Formula & Space group & Theory & Remark & Energy of mixing ΔE_mix (reference states: Mg3Sb2P4 and Mg3As2P4, both in space group P-43m) [meV per atom] \\
\hline
Mg3SbAsP4 & P-43m & PBE & doubtful: it includes the strain energy of another functional's geometry & -39.41 \\